N12 run on Al4NiCuMo10 [I-42m, no. 121] finished: calculated bandgap = 0.00 eV